RhCu (P4/nmm), neutral Cu vacancy, 32-atom cell, Rh-rich / GGA-PBEsol / ΔE_f: 1.58 eV
L21 Zr₂TiAl, substitutional tantalum on the zirconium site (TaZr), 1 in 16 / r²SCAN / length of lattice vector a: 6.830 angstrom / average nearest-neighbor distance at the 8-coordinate dopant site: 2.885 angstrom / relative variation of the volume per atom: -1.164 %
(110) Rh₂ZnB surface (Cmcm, orthorhombic), 5.6 Å film / GGA-PBEsol / calculated VBM–CBM gap: 0.00 eV
alpha-As2Te3 (C2/m), Mo substituting for Te (site 1 of 3), 1 in 18 / rev-vdW-DF2 (remark: doubtful) / energy of substitution: 2.45 eV
(110) HfNbN₂ surface (Pbcm, orthorhombic), 8.0 Å film / vdW-DF / work function: 3.13 eV
(001) HfTaGe surface (P4/nmm, tetragonal), 14.8 Å film / MGGAC / N(E) within ~0.2 eV of E_F: 0.957 states/eV per atom
(010) BaAuSbTe₃ surface (P2₁/m, monoclinic), 8.9 Å film / GGA-PBEsol / calculated VBM–CBM gap: 0.76 eV
Hf₅Zn (P4/mmm, tetragonal), neutral hafnium vacancy defect (VHf) (site 2 of 3), 24-atom cell, Zn-rich / r2SCAN+D3(BJ)-ATM (remark: doubtful: it includes the strain energy of another functional's geometry) / ΔE_f: 2.48 eV